When substitutional Cd on the Sc site (CdSc) in ScCuSe₂ (space group I-42d, No. 122) (12.5% Cd) is calculated with r2SCAN, the a-axis length is 5.739 Å, the lattice parameter c is 11.82 Å, the average distance from the impurity site to the 4 nearest atoms is 2.646 Å and the relative variation of the volume per atom is 0.266 %.
We ran PET-OMat-S+D3(BJ) (machine-learned potential) on a 2D sheet of Bi₂CaBaS₄F₂ (remark: doubtful: the cell and its end members may not have kept one structure) and found that its E_mix (reference: CaBiS₂F and BaBiS₂F sheets of the same type) is 13.91 meV per atom.
When a sheet of Janus SnSSe (space group P3m1) (4 layers) is calculated with PBE+D3(BJ), the nearest-neighbor distance averaged over all atoms is 2.639 Å, the vertical height h between the lowest and highest atoms is 20.89 Å and the mean interlayer spacing ⟨d⟩ is 5.940 Å.
When a (11-20) slab of AlBAs₂ (space group R3m, No. 160) (16.4 Å film) is calculated with LAK, the calculated lowest direct bandgap is 1.032 eV.
We ran r2SCAN+D3(BJ) on HfTiS2Se2 (space group P2/m) and found that its cell volume per atom is 22.2 Å³ per atom.
We ran PET-MAD-S 1.6 (machine-learned potential) on substitutional S on the Se site (SSe) in Mo₂SeTe₃ (space group P3m1, No. 156) (1 in 4) (remark: doubtful: it includes the strain energy of another functional's geometry) and found that its substitution energy is -0.19 eV.
We ran HSE06@PBE on the (11-20) surface of NaBiS2 (space group R-3m) (4.1 Å film) and found that its ionization energy is 5.48 eV.
We ran r2SCAN+D4 on a neutral Mg antisite on the Ca site (MgCa) in hexagonal Laves phase Mg₂Ca (36-atom cell, Mg-rich) (remark: doubtful: it includes the strain energy of another functional's geometry) and found that its formation energy E_f is 0.20 eV.
When a neutral C-site vacancy (VC) (next to 4 Mo and 2 W) in MoWC (space group I-4m2, No. 119) (30-atom cell) is calculated with r2SCAN, the average outward breathing displacement of the defect's nearest neighbours is -0.045 Å and the max. displacement of host atoms is 0.163 Å.
When the (010) surface of Sn3Ge3SeS2Te3 (space group Cm) (6.2 Å film) is calculated with PBEsol, the ionization energy is 4.53 eV.
When a (100) slab of AlGa₂P₂Sb (space group I-4m2, No. 119) (8.1 Å film) is calculated with HSE06@PBE, the calculated lowest direct bandgap is 1.461 eV.
When a slab cut parallel to the (10-10) plane of Mo₂Nb (about 12 Å thick ({211} on the underlying cubic axes), with Re for the outermost Mo) is calculated with r2SCAN (remark: doubtful), the DOS within ~0.2 eV of E_F is 0.721 states/eV per atom.
We ran PBE on a neutral Sn self-interstitial (Snᵢ) in SnHgNP (space group P3m1, No. 156) (36-atom cell) and found that its max. displacement of host atoms is 1.474 Å.
When substitutional Co on the Ni site (CoNi) (site 1 of 2) in Ni₂PtTiSi₄ (space group Pm, No. 6) (1 in 8) is calculated with PBE, the a-axis length is 5.424 Å, the unit-cell parameter b is 3.445 Å, the lattice parameter c is 6.053 Å, the average distance from the impurity site to the 10 nearest atoms is 2.586 Å and the relative variation of the volume per atom is -0.189 %.
When a 2D sheet of germanium(II) sulfide (space group R3m, No. 160) (3 layers) is calculated with rev-vdW-DF2, the nearest-neighbor distance averaged over all atoms is 2.426 Å, the vertical height h between the lowest and highest atoms is 10.66 Å and the mean interlayer spacing ⟨d⟩ is 4.649 Å.
We ran PBE on neutral Cu in an interstitial position (Cuᵢ) in NbSSe (space group P3m1, No. 156) (36-atom cell, from the pure elements) (remark: doubtful: it includes the strain energy of another functional's geometry) and found that its formation energy E_f is 0.08 eV.
We ran PBEsol on MoW₃Si₈ (space group Cmmm, No. 65) and found that its bulk modulus K is 230 GPa.
When a (110) slab of rock-salt magnesium monoxide (4.5 Å film) is calculated with RPBE+D3, the calculated lowest direct bandgap is 1.427 eV. Measurements on bulk MgO (Fm-3m) find a band gap of 7.67 eV (ground-state structure, not zinc-blende; at Γ).
We ran B3LYP on rock-salt lithium hydride and found that its calculated electronic band gap is 4.80 eV.
We ran PBEsol on a neutral Ca antisite on the Ba site (CaBa) in double perovskite OsCaBa₂O₆ (30-atom cell) (remark: doubtful) and found that its DOS within ~0.4 eV of E_F is 0.569 states/eV per atom.
When the (100) surface of HfTiO4 (space group P21) (9.7 Å film) is calculated with AM05, the electron affinity is 4.79 eV.
When a (110) slab of zinc-blende SiGe (3.9 Å film, hydrogen-capped) is calculated with r2SCAN+rVV10, the electron affinity is 2.73 eV.
We ran HSE06@PBE on a (100) slab of Si₂CN₄ (space group Aea2, No. 41) (8.3 Å film) and found that its ionization energy is 7.39 eV.
We ran HSE06@PBE on a 2D sheet of GeSiP₂ (space group Cm, No. 8) (3 layers) (remark: doubtful) and found that its ionization energy is 5.04 eV.